Calculations on Li2CaSiO4 [I-42m] (wavelength: 1064) with crystal optics for second-harmonic generation (r2SCAN's bands, shifted to HSE06's gap) yield a walk-off angle ρ for the best phase-matched direction at 1064 nm of 0.5 degrees, a Δn at 1064 nm of 0.019 and a shortest phase-matched second-harmonic wavelength of 474 nm.